We ran vdW-DF3-opt1 on the (110) face of NiBi2 (space group Pa-3) (t_film = 6.9 Å) and found that its electron work function is 4.26 eV.
When Sr2AgGa3Al4 (space group P-4m2) is calculated with TM (remark: doubtful), the mean density of states in a window of roughly ±0.4 eV centred on EF is 0.265 states/eV per atom.
When a neutral Se antisite on the Sn site (Se_Sn) (next to 4 Se and 2 Te) in Sn2Ge3Se4Te (space group Cm) (supercell size: 30 atoms, reference: pure elements) is calculated with PET-OMat-S (machine-learned potential), the formation energy E_f is 1.56 eV.
We ran HSE12s on the (10-11) face of Mo2Al (space group P-3m1) (t_film = 11.0 Å) and found that its calculated VBM–CBM gap is 0.00 eV.
When a neutral Ga antisite on the P site (Ga_P) (site 3 of 3) in Ga6NP3As2 (space group Pm) (24-atom simulation cell) is calculated with DFT-PBEsol, the calculated energy of the lowest unoccupied state relative to the highest occupied state is 0.000 eV.
When the (110) face of WMoAl2 (space group P4mm) (t_film = 11.4 Å) is calculated with DFT-PBEsol, the mean density of states in a window of roughly ±0.2 eV centred on EF is 0.449 states/eV per atom.
We ran HSEsol on CrMnO4 (space group Cmcm) (remark: not the ground state) and found that its calculated largest gap near EF is 1.633 eV, its calculated energy of the lowest unoccupied state relative to the highest occupied state is 1.633 eV and its highest spin moment of any atom is 4.281 μ_B.
We ran MACE-MPA-0 (machine-learned potential) on the (101) face of HfTi3Mn2 (space group P4/mmm) (t_film = 8.6 Å) and found that its surface energy per unit area is 2.00 J m-2.
We ran DFT (LDA) on the (110) face of Pb3SnS2Se2 (space group P4/mmm) (t_film = 14.9 Å) (remark: doubtful: it includes the strain energy of another functional's geometry) and found that its surface energy per unit area is 0.40 J m-2.
We ran HSE12 on the (10-10) surface of Ta2RuN3 (space group P-62m) (8.9 Å film) and found that its calculated VBM–CBM gap is 0.00 eV.
We ran SevenNet-l3i5 (machine-learned potential) on the (110) face of Ta4WCr (space group P4/mmm) (t_film = 4.5 Å) and found that its surface energy per unit area is 2.12 J m-2.
We ran DFT-PBEsol on a (100) surface slab of Rb2NaMnF6 (~12 Å thick, outermost F replaced by H) and found that its highest spin moment of any atom is 3.656 μ_B.
When Se replacing O (Se_O) in RbLiO (space group Pnma) (1 out of 8) is calculated with HISS, the calculated largest gap near EF is 3.991 eV and the calculated energy of the lowest unoccupied state relative to the highest occupied state is 3.991 eV.
When B1 scandium monoselenide is calculated with BEEF-vdW (remark: doubtful: it includes the strain energy of another functional's geometry), the ΔHf is -1.54 eV/atom.
We ran DFT-PBEsol on the (100) face of MnGe4Se5 (space group I4) (t_film = 8.7 Å) and found that its total magnetic moment per atom is 0.50 μB/atom.
When the (100) surface of Ag8As (space group I4/mmm) (17.3 Å film) is calculated with TASK, the mean density of states in a window of roughly ±0.2 eV centred on EF is 0.294 states/eV per atom.
We ran DFT-HSE06 on the neutral Ga vacancy (V_Ga) (site 1 of 5) in Ga7AlP8 (space group Pm) (supercell size: 32 atoms, reference: pure elements) (remark: doubtful: it includes the strain energy of another functional's geometry) and found that its formation energy E_f is 5.13 eV.
We ran DFT-PBEsol on the (11-20) face of Nb2BAs (space group P6_3/mmc) (t_film = 8.4 Å) and found that its surface energy per unit area is 2.92 J m-2.
When Sn replacing Ga (Sn_Ga) in Y4GaTeSe2 (space group P2/m) (1 out of 4) is calculated with r2SCAN+rVV10, the mean density of states in a window of roughly ±0.4 eV centred on EF is 0.342 states/eV per atom.
We ran MACE-MPA-0 (machine-learned potential) on Ti2Ni2Zn3 (space group R-3m) and found that its ΔHf is -0.27 eV/atom.
When Li replacing Pd (Li_Pd) in Mg3PtPd2 (space group P4/mmm) (25% Li-doped) is calculated with MVS, the mean density of states in a window of roughly ±0.4 eV centred on EF is 0.345 states/eV per atom.
When the (0001) face of CoAl3 (space group P6_3/mmc) (t_film = 3.7 Å) is calculated with DFT-PBEsol, the electron work function is 3.80 eV.
When neutral interstitial N (N_i) in W5Mo3 (space group R32) (32-atom simulation cell) is calculated with HISS, the mean density of states in a window of roughly ±0.4 eV centred on EF is 0.339 states/eV per atom.
When the neutral O vacancy (V_O) (site 1 of 2) in SrCo4O8 (space group R-3m) (supercell size: 26 atoms, reference: pure elements) is calculated with DFT-r2SCAN, the formation energy E_f is 2.86 eV.